First-principles data

Y4RhNi3 (space group Pmm2)
functional: HSE12
electronic density of states near the Fermi level (within about 0.4 eV): 0.508 states/eV per atom